GGA-PBEsol run on Ag4C2S3O3 in Pm finished: average high-frequency dielectric constant = 5.476, zero-frequency electronic refractive index (directional average) = 2.340
PET-MAD-S 1.6 (machine-learned potential) run on GaAlO2 in R-3m, +2.4% uniaxial strain along [1-100] finished: total energy per atom referenced to zero strain = 6.006 meV/atom, σ (uniaxial, tension positive) = 7.573 GPa